Simulation summary

r²SCAN+rVV10 predicts that initially bare Al(110), after adsorbing 4.4 S per nm² (0.90 nm² cell) (remark: a rebuilt layer, which a real surface needn't reach; from a provisional projection) has a mean S-Al ICOHP for added S bonded to 4 Al of -3.36 eV and a mean ICOBI per S–Al bond, added S with 4 Al neighbors of 0.49.